Simulation summary

r2SCAN meta-GGA predicts that the (011) surface plane of Ca$_{3}$CdTi$_{8}$F$_{40}$ (calcium cadmium titanium fluoride) (space group Cm) has a surface energy of 0.25 J m-2.
r2SCAN+rVV10 gives the (101) surface plane of bismuthinite (bismuth sulfide) a surface energy of 0.36 J m-2.